First-principles data

1. cubic Ca3 Co2 Ge3 O12 in Ia3̄d: r2SCAN+U volume 11.6 Å³/atom